| compound | system | functional | remark | standard potential E° vs. SHE [V] |
|---|---|---|---|---|
| aqueous half-reaction [TiF4(H2O)2] + e⁻ ⇌ [TiF4(H2O)2]⁻ | - | PBE0-D3(BJ)/SMD//B3LYP-D4 with no outer waters and a literature proton hydration energy | the same calculation in ωB97M-V/SMD missed its lab check; the method's mean absolute error on like measurements is 0.38 V | -0.66 |
| cathodic half-reaction [Cu(C3H5O3)(H2O)4]⁺ + e⁻ → [Cu(C3H5O3)(H2O)2] + 2 H2O in aqueous medium | ligand, in any protonation state: L-lactate | ωB97M-V/SMD//B3LYP-D4 with no outer waters and a literature proton hydration energy | this method missed its lab check; the method's mean absolute error on like measurements is 0.49 V | 0.54 |
| the aqueous half-reaction [TiOF(H2O)4]⁺ + e⁻ ⇌ [TiF(OH)2(H2O)3] | - | ωB97M-V/C-PCM//B3LYP-D4 with no outer waters and a literature proton hydration energy | the same calculation in ωB97M-V/SMD missed its lab check | -0.05 |
| aqueous half-reaction [VOF(OH)2] + 2 H2O + H⁺ + e⁻ ⇌ [VOF(OH)(H2O)3] | - | PBE0-D3(BJ)/SMD//B3LYP-D4 with no outer waters | the same calculation in ωB97M-V/SMD missed its lab check; the method's mean absolute error on like measurements is 0.38 V | 0.40 |
| aqueous half-reaction [TiF2(OH)2(H2O)2] + e⁻ ⇌ [TiF2(OH)2(H2O)2]⁻ | - | ωB97M-V/C-PCM//B3LYP-D4 with no outer waters and a literature proton hydration energy | the same calculation in ωB97M-V/SMD missed its lab check | -0.88 |
| the aqueous half-reaction [VOF3(H2O)]⁻ + H2O + H⁺ + e⁻ ⇌ [VF3(OH)(H2O)2]⁻ | - | ωB97M-V/SMD//B3LYP-D4 with 12 explicit outer waters | the method's mean absolute error on like measurements is 0.19 V | 0.50 |
| the aqueous half-reaction [As(C2O4)(OH)4]⁻ + 2 e⁻ ⇌ [AsO2(C2O4)]³⁻ + 2 H2O | ligand, in any protonation state: oxalate | ωB97M-V/SMD//B3LYP-D4 with 12 explicit outer waters | the method's mean absolute error on like measurements is 0.19 V | -0.18 |
| single-electron reduction [WO2Cl2(H2O)2] → [WOCl2(OH)2(H2O)]⁻ in aqueous solution | - | r²SCAN-D4/SMD//B3LYP-D4 with 12 explicit outer waters | the method's mean absolute error on like measurements is 0.30 V | -0.24 |